At the r2SCAN level, Ba₄Ge₂S₃Se₄Te (space group Pm, #6) shows a mean distance from Te to its nearest neighbour of 2.580 Å and a mean distance from S to its nearest neighbour of 2.221 Å.